DFT results

We ran r2SCAN with semicore states on an O atom (bonded to 2 In and 1 Ga at 1.87 to 2.10 Å) in amorphous 2:1:1 indium-gallium-zinc oxide (defect-free, quenched sample 3) (remark: such values missed their lab check; a learned potential made the glass) and found that its ¹⁷O QCC (C_Q) is 4.14 MHz. When an O atom (bonded to 2 In and 1 Ga at 1.93 to 2.10 Å) in amorphous InGaZnO4 of low density (4.75 g/cm³) (defect-free, quenched sample 3) is calculated with DFT-r2SCAN (remark: such values missed their lab check; a learned potential made the glass), the ¹⁷O QCC (C_Q) is 5.48 MHz and the EFG tensor asymmetry is 0.27. When an O atom (bonded to 2 In, 1 Ga and 1 Zn; to 1 In, 1 Ga and 1 Zn without the defect; 2.58 Å from the defect) at an O vacancy holding two H (charge +2; as one H on metal and a hydroxyl; the missing O was bonded to 2 In, 1 Ga and 1 Zn; nearest metals Zn at 2.0 Å, Ga at 2.1 Å, In at 2.5 Å, In at 2.9 Å and Ga at 3.2 Å) in amorphous 1:2:1 indium-gallium-zinc oxide is calculated with DFT-r2SCAN (remark: such values missed their lab check; a learned potential made the glass), the ¹⁷O QCC (C_Q) is 1.75 MHz and the EFG tensor asymmetry is 0.82. We ran LAK on r2SCAN geometries on an O atom (bonded to 2 In and 1 Zn; to 3 In and 1 Zn without the defect; 2.69 Å from the defect) at interstitial H (charge -1; as a hydroxyl; nearest metals Zn at 2.3 Å, Zn at 2.5 Å, Zn at 2.7 Å, In at 2.7 Å and In at 2.8 Å) in amorphous 4:2:3 indium-gallium-zinc oxide (remark: such values missed their lab check; a learned potential made the glass; it may ionize in a larger cell; metals trap two of the electrons, and in HSE06 such forms are almost never as stable as charge +1) and found that its ¹⁷O QCC (C_Q) is 2.26 MHz. When an O atom (bonded to 4 In; 3.43 Å from the defect) at an O vacancy holding one H (charge +1; as H on metal; the missing O was bonded to 3 In and 1 Zn; nearest metals Zn at 1.9 Å, In at 2.2 Å, In at 2.6 Å, In at 2.7 Å and Zn at 2.7 Å) in amorphous InZnO_x (In/Zn = 1/1) is calculated with DFT-r2SCAN (remark: such values missed their lab check; a learned potential made the glass; the sign means little, as η is near 1), the ¹⁷O QCC (C_Q) is 1.68 MHz and the EFG tensor asymmetry is 0.94. We ran HSE06 on r2SCAN geometries on an O atom (bonded to 2 Ga and 1 Zn; 2.44 Å from the defect) at interstitial H (charge -1; as H on metal; nearest metals Ga at 1.6 Å, Ga at 1.9 Å, Ga at 2.6 Å, Zn at 2.7 Å and Zn at 3.2 Å) in amorphous GaZnO_x (Ga/Zn = 2/1) (remark: such values missed their lab check; a learned potential made the glass; usually not the lowest form at this charge) and found that its ¹⁷O QCC (C_Q) is 4.99 MHz. We ran LAK on r2SCAN geometries on an O atom (bonded to 3 Ga; 3.99 Å from the defect) at an O vacancy holding one H (charge +1; as H on metal; the missing O was bonded to 3 Ga; nearest metals Ga at 1.8 Å, Ga at 1.8 Å, Ga at 2.2 Å, Ga at 3.5 Å and Ga at 3.9 Å) in amorphous InGaO_x (In/Ga = 1/5) (remark: such values missed their lab check; a learned potential made the glass) and found that its ¹⁷O QCC (C_Q) is 4.68 MHz. We ran DFT-r2SCAN on an O atom (of a hydroxyl; neighbours Ga at 1.87 Å (which has 4 O), Ga at 1.95 Å (5 O); H at 1.002 Å; 1.0 Å from the defect) at interstitial H (charge +1; as a hydroxyl; nearest metals Ga at 2.4 Å, Ga at 2.4 Å, Ga at 2.7 Å, Ga at 2.7 Å and Ga at 2.7 Å) in non-crystalline Ga2O3 (remark: such values missed their lab check; a learned potential made the glass; the sign means little, as η is near 1) and found that its ¹⁷O QCC (C_Q) is 6.24 MHz and its EFG tensor asymmetry is 0.85. When an O atom (bonded to 2 In and 1 Ga; 3.74 Å from the defect) at interstitial H (charge -1; as H on metal; nearest metals Zn at 1.7 Å, Zn at 1.8 Å, Ga at 2.2 Å, Zn at 2.9 Å and Zn at 3.1 Å) in amorphous In-Ga-Zn oxide (In:Ga:Zn = 1:1:2) is calculated with DFT-r2SCAN (remark: such values missed their lab check; a learned potential made the glass; usually not the lowest form at this charge; includes a lasting rearrangement of the glass), the ¹⁷O QCC (C_Q) is 4.38 MHz and the EFG tensor asymmetry is 0.69. When an O atom (bonded to 3 In; 3.83 Å from the defect) at interstitial H (charge -1; as a hydroxyl; nearest metals Zn at 2.4 Å, Ga at 2.5 Å, Ga at 2.6 Å, In at 2.8 Å and Ga at 2.8 Å) in amorphous 2:1:2 indium-gallium-zinc oxide is calculated with DFT-r2SCAN (remark: such values missed their lab check; a learned potential made the glass; the structure isn't a minimum in HSE06; it may ionize in a larger cell; metals trap two of the electrons, and in HSE06 such forms are almost never as stable as charge +1; includes a lasting rearrangement of the glass), the ¹⁷O QCC (C_Q) is 4.21 MHz and the EFG tensor asymmetry is 0.64. When an O atom (bonded to 1 Ga and 2 Zn at 1.84 to 1.97 Å) in amorphous 2:3:1 indium-gallium-zinc oxide (defect-free, quenched sample 1) is calculated with DFT-r2SCAN (remark: such values missed their lab check; a learned potential made the glass), the ¹⁷O QCC (C_Q) is 4.65 MHz and the EFG tensor asymmetry is 0.33. We ran HSE06 on r2SCAN geometries on an O atom (bonded to 1 In and 2 Ga; 2.88 Å from the defect) at an O vacancy holding one H (charge +1; as H on metal; the missing O was bonded to 1 In and 2 Ga; nearest metals Ga at 1.9 Å, In at 2.5 Å, Ga at 2.9 Å, Ga at 2.9 Å and Ga at 3.3 Å) in amorphous 1:4:1 indium-gallium-zinc oxide (remark: such values missed their lab check; a learned potential made the glass) and found that its ¹⁷O QCC (C_Q) is 5.47 MHz.